Computed values

r²SCAN+rVV10 predicts that stannite-type Cu2ZnSnSe4 has an elongation ratio of the Wulff shape of 1, a flatness of the Wulff construction of 1.238, a dominant facet family's share of the equilibrium crystal shape (ECS) area of 27 %, an average surface energy of the equilibrium crystal shape of 0.57 J/m², a 5 nm particle formation energy of -0.355 eV/atom and a sphericity (Wulff construction) of 0.95.

r²SCAN+rVV10 predicts that Rb3Sc2Cl9 (R-3c) has an elongation ratio of the Wulff shape of 1, a flatness of the Wulff construction of 1.1, a dominant facet family's share of the equilibrium crystal shape (ECS) area of 57 %, an average surface energy of the equilibrium crystal shape of 0.19 J/m², a 5 nm particle formation energy of -2.446 eV/atom and a sphericity (Wulff construction) of 0.91.

r²SCAN+rVV10 predicts that ordered GaSb0.75As0.25 (P-43m) has an elongation ratio of the Wulff shape of 1, a flatness of the Wulff construction of 1, an average surface energy of the equilibrium crystal shape of 0.712 J/m², a 5 nm particle formation energy of -0.088 eV/atom and a sphericity (Wulff construction) of 0.94.

r²SCAN+rVV10 gives chalcopyrite BeSiAs2 an elongation ratio of the Wulff shape of 1.04, a flatness of the Wulff construction of 1, a dominant facet family's share of the equilibrium crystal shape (ECS) area of 39 %, an average surface energy of the equilibrium crystal shape of 1.206 J/m², a 5 nm particle formation energy of -0.116 eV/atom and a sphericity (Wulff construction) of 0.94.

r²SCAN+rVV10 predicts that Cu3AuGa4Te8 (P1) has an elongation ratio of the Wulff shape of 1.13, a flatness of the Wulff construction of 1.05, a dominant facet family's share of the equilibrium crystal shape (ECS) area of 15 % and a sphericity (Wulff construction) of 0.923.

r²SCAN+rVV10 predicts that hexagonal La2O3 (P-3m1) has an elongation ratio of the Wulff shape of 1, a flatness of the Wulff construction of 1.06, a dominant facet family's share of the equilibrium crystal shape (ECS) area of 61 %, an average surface energy of the equilibrium crystal shape of 1.00 J/m², a 5 nm particle formation energy of -3.602 eV/atom and a sphericity (Wulff construction) of 0.896.

r2SCAN meta-GGA predicts that Hf2NiGe2 (C2/m) has an elongation ratio of the Wulff shape of 1.05, a flatness of the Wulff construction of 1.05, a dominant facet family's share of the equilibrium crystal shape (ECS) area of 23.4 %, an average surface energy of the equilibrium crystal shape of 1.78 J/m², a 5 nm particle formation energy of -0.503 eV/atom and a sphericity (Wulff construction) of 0.94.

r2SCAN meta-GGA predicts that Pd5Zn2Al (Pbam) has an elongation ratio of the Wulff shape of 1.01, a flatness of the Wulff construction of 1.038, a dominant facet family's share of the equilibrium crystal shape (ECS) area of 24 %, an average surface energy of the equilibrium crystal shape of 1.57 J/m², a 5 nm particle formation energy of -0.473 eV/atom and a sphericity (Wulff construction) of 0.95.

r2SCAN meta-GGA predicts that Ba(O2)2 (C2/c) (remark: with most of the surface rearranged) has an elongation ratio of the Wulff shape of 1.155, a flatness of the Wulff construction of 1.07, a dominant facet family's share of the equilibrium crystal shape (ECS) area of 34 %, an average surface energy of the equilibrium crystal shape of 0.26 J/m², a 5 nm particle formation energy of -1.176 eV/atom and a sphericity (Wulff construction) of 0.93.

r²SCAN+rVV10 predicts that Dy3Se2 (R-3m) has an elongation ratio of the Wulff shape of 1.2, a flatness of the Wulff construction of 1, a dominant facet family's share of the equilibrium crystal shape (ECS) area of 97 %, an average surface energy of the equilibrium crystal shape of 0.82 J/m² and a 5 nm particle formation energy of -1.448 eV/atom.

r²SCAN+U gives Ni3(AsO4)2 (Cmce) an elongation ratio of the Wulff shape of 1.02, a flatness of the Wulff construction of 1.06, a dominant facet family's share of the equilibrium crystal shape (ECS) area of 29 %, an average surface energy of the equilibrium crystal shape of 1.19 J/m², a 5 nm particle formation energy of -1.317 eV/atom and a sphericity (Wulff construction) of 0.96.

r²SCAN+rVV10 predicts that Ba2Ni3 (P-3m1) has an elongation ratio of the Wulff shape of 1, a flatness of the Wulff construction of 2.12, a dominant facet family's share of the equilibrium crystal shape (ECS) area of 45 %, an average surface energy of the equilibrium crystal shape of 0.59 J/m², a 5 nm particle formation energy of 0.141 eV/atom and a sphericity (Wulff construction) of 0.86.

r2SCAN meta-GGA gives Hf4GaN2 (Cmcm) an elongation ratio of the Wulff shape of 1.09, a flatness of the Wulff construction of 1.03, a dominant facet family's share of the equilibrium crystal shape (ECS) area of 45 %, an average surface energy of the equilibrium crystal shape of 1.93 J/m², a 5 nm particle formation energy of -1.068 eV/atom and a sphericity (Wulff construction) of 0.91.

r2SCAN meta-GGA predicts that Fe7Ni3 (C2/m) has an elongation ratio of the Wulff shape of 1.04, a flatness of the Wulff construction of 1.01, an average surface energy of the equilibrium crystal shape of 2.38 J/m², a 5 nm particle formation energy of 0.180 eV/atom and a sphericity (Wulff construction) of 0.95.

r²SCAN+rVV10 gives Ba2CaSb2 (P21/c) (remark: with most of the surface rearranged) an elongation ratio of the Wulff shape of 1.03, a flatness of the Wulff construction of 1.072, a dominant facet family's share of the equilibrium crystal shape (ECS) area of 25 %, an average surface energy of the equilibrium crystal shape of 0.60 J/m², a 5 nm particle formation energy of -1.079 eV/atom and a sphericity (Wulff construction) of 0.95.

r2SCAN meta-GGA gives ZrTiMo (Imma) an elongation ratio of the Wulff shape of 1, a flatness of the Wulff construction of 1.01, a dominant facet family's share of the equilibrium crystal shape (ECS) area of 32.6 %, an average surface energy of the equilibrium crystal shape of 2.15 J/m², a 5 nm particle formation energy of 0.242 eV/atom and a sphericity (Wulff construction) of 0.97.

r²SCAN+rVV10 predicts that CaTl2Bi (P4/mmm) has an elongation ratio of the Wulff shape of 1, a flatness of the Wulff construction of 1.265, an average surface energy of the equilibrium crystal shape of 0.55 J/m², a 5 nm particle formation energy of -0.316 eV/atom and a sphericity (Wulff construction) of 0.92.

r2SCAN meta-GGA gives HfCoGa (P-62m) an elongation ratio of the Wulff shape of 1, a flatness of the Wulff construction of 1.05, a dominant facet family's share of the equilibrium crystal shape (ECS) area of 45 %, an average surface energy of the equilibrium crystal shape of 2.097 J/m², a 5 nm particle formation energy of -0.268 eV/atom and a sphericity (Wulff construction) of 0.97.

r2SCAN meta-GGA predicts that A15 Ta3Sn has an elongation ratio of the Wulff shape of 1, a flatness of the Wulff construction of 1, an average surface energy of the equilibrium crystal shape of 2.05 J/m², a 5 nm particle formation energy of 0.213 eV/atom and a sphericity (Wulff construction) of 0.96.

r2SCAN meta-GGA predicts that HfTi2N2 (Immm) has an elongation ratio of the Wulff shape of 1.05, a flatness of the Wulff construction of 1.01, a dominant facet family's share of the equilibrium crystal shape (ECS) area of 65 %, an average surface energy of the equilibrium crystal shape of 1.90 J/m² and a 5 nm particle formation energy of -1.465 eV/atom.

r²SCAN+rVV10 predicts that kesterite Ag2ZnGeS4 has an elongation ratio of the Wulff shape of 1.12, a flatness of the Wulff construction of 1, a dominant facet family's share of the equilibrium crystal shape (ECS) area of 65 %, an average surface energy of the equilibrium crystal shape of 0.59 J/m², a 5 nm particle formation energy of -0.372 eV/atom and a sphericity (Wulff construction) of 0.93.

r²SCAN+rVV10 gives Sr3Sc4O9 (R3) an elongation ratio of the Wulff shape of 1.04 and a sphericity (Wulff construction) of 0.92.

r2SCAN meta-GGA gives YPt2B (P6222) an elongation ratio of the Wulff shape of 1.11, a flatness of the Wulff construction of 1, an average surface energy of the equilibrium crystal shape of 1.82 J/m², a 5 nm particle formation energy of -0.872 eV/atom and a sphericity (Wulff construction) of 0.98.

r²SCAN+rVV10 predicts that Sc4C2I5 (C2/m) has an elongation ratio of the Wulff shape of 1.62, a flatness of the Wulff construction of 1.158, a dominant facet family's share of the equilibrium crystal shape (ECS) area of 34 %, an average surface energy of the equilibrium crystal shape of 0.27 J/m², a 5 nm particle formation energy of -1.060 eV/atom and a sphericity (Wulff construction) of 0.84.

r2SCAN meta-GGA predicts that BaSn(PO4)2 (C2/m) has an elongation ratio of the Wulff shape of 1.13, a flatness of the Wulff construction of 1.3, a dominant facet family's share of the equilibrium crystal shape (ECS) area of 51 %, an average surface energy of the equilibrium crystal shape of 0.79 J/m², a 5 nm particle formation energy of -2.496 eV/atom and a sphericity (Wulff construction) of 0.872.

r²SCAN+rVV10 predicts that RbScCl3 (P63/mmc) has an elongation ratio of the Wulff shape of 2.59, a flatness of the Wulff construction of 1, a dominant facet family's share of the equilibrium crystal shape (ECS) area of 71 %, an average surface energy of the equilibrium crystal shape of 0.25 J/m², a 5 nm particle formation energy of -2.258 eV/atom and a sphericity (Wulff construction) of 0.84.

r2SCAN meta-GGA gives CeCoIn5 (P4/mmm) an elongation ratio of the Wulff shape of 1, a flatness of the Wulff construction of 1.096, an average surface energy of the equilibrium crystal shape of 0.91 J/m², a 5 nm particle formation energy of -0.165 eV/atom and a sphericity (Wulff construction) of 0.95.

r2SCAN meta-GGA gives CaCo2As2 (I4/mmm) an elongation ratio of the Wulff shape of 1, a flatness of the Wulff construction of 1.59, a dominant facet family's share of the equilibrium crystal shape (ECS) area of 82 %, an average surface energy of the equilibrium crystal shape of 0.83 J/m², a 5 nm particle formation energy of -0.480 eV/atom and a sphericity (Wulff construction) of 0.86.

r²SCAN+rVV10 predicts that GaGe2Bi (I-42d) has an elongation ratio of the Wulff shape of 1, a flatness of the Wulff construction of 1, an average surface energy of the equilibrium crystal shape of 0.71 J/m², a 5 nm particle formation energy of 0.262 eV/atom and a sphericity (Wulff construction) of 0.94.

r2SCAN meta-GGA predicts that ZrZnIn (Cmmm) has an elongation ratio of the Wulff shape of 1.07, a flatness of the Wulff construction of 1.1, an average surface energy of the equilibrium crystal shape of 1.40 J/m², a 5 nm particle formation energy of -0.148 eV/atom and a sphericity (Wulff construction) of 0.94.

r2SCAN meta-GGA gives LiCeCu2P2 (P-3m1) an elongation ratio of the Wulff shape of 1, a flatness of the Wulff construction of 1.35, a dominant facet family's share of the equilibrium crystal shape (ECS) area of 52 %, an average surface energy of the equilibrium crystal shape of 0.79 J/m², a 5 nm particle formation energy of -0.792 eV/atom and a sphericity (Wulff construction) of 0.86.

r²SCAN+rVV10 gives Nb5S2 (I4/mmm) an elongation ratio of the Wulff shape of 1, a flatness of the Wulff construction of 4.8, a dominant facet family's share of the equilibrium crystal shape (ECS) area of 70 %, an average surface energy of the equilibrium crystal shape of 0.82 J/m², a 5 nm particle formation energy of -0.510 eV/atom and a sphericity (Wulff construction) of 0.63.